r²SCAN+rVV10 gives TiGeTe6 (space group C2/m) (300 K) a lattice thermal conductivity within one 100 nm grain (a) of 0.31 W/(m K), a lattice thermal conductivity within one 100 nm grain (b) of 3.0 W/(m K) and a lattice thermal conductivity within one 100 nm grain (c) of 0.46 W/(m K).

r2SCAN gives cubic Na3SbS4 an electron Frohlich coupling of 4.02, an electron polaron binding of 91 meV, an electron polaron mass of 2.3 m_e, a hole Frohlich coupling of 4.74, a hole polaron binding of 109 meV and a hole polaron mass of 5.3 m_e.

r2SCAN gives Sc3As2S (space group Immm) a plasma energy of 4.3 eV, a root mean square Fermi speed of 0.69 ×10⁶ m/s, a states of both spins at Fermi level of 0.28 per eV per atom, an electron phonon coupling lambda of 0.22, a transport electron phonon coupling of 0.28 and a phonon energy below which half of the transport coupling lies of 27 meV.

HSE06+SOC gives hole-type charge carriers in Cu4CdZnSn2S8 (space group P-42m) a Seebeck coefficient at 900 K (doping 1e+18 per cm³) of 716 μV/K, a Seebeck coefficient at 900 K (doping 1e+19 per cm³) of 531 μV/K, a Seebeck coefficient at 900 K (doping 1e+20 per cm³) of 334 μV/K and a Seebeck coefficient at 900 K (doping 1e+21 per cm³) of 151 μV/K.